First-principles data

Task: estimate the DD-r2SCANH result for Ag substituting for Sr in scheelite-type SrMoO4 (I41/a) (1 in 4).
Answer: calculated largest energy gap near the Fermi level 3.322 eV, calculated HOMO-LUMO energy gap ΔE$_{HL}$ 2.785 eV, net spin magnetization integrated over the cell 1 μ_B and largest atomic spin magnetic moment 0.564 μ_B